DFT results

trigonal LaF (space group P-3m1)
functional: r²SCAN
mass per unit volume: 5.59 g/cm3
formation energy with respect to competing phases: 40 meV atom⁻¹
energy of cohesion: 5.37 eV atom⁻¹
electronic density of states at the Fermi level N(E_F): 0.32 per eV per atom

orthorhombic FeOsO4 (space group P21212)
functional: r2SCAN+U
magnetic moment: 0.0 μB per atom

SrAuSb (space group P63/mmc)
functional: r2SCAN+rVV10
G-modulus: 33 GPa
Young's modulus E: 83 GPa

miguelromeroite (Mn5(HAsO4)2(AsO4)2·4H2O)
functional: r2SCAN+U
maximum on-site magnetic moment: 4.26 μB
magnetization: 0.14 T
FM stabilisation energy against the most favourable competing order: -5 meV per magnetic atom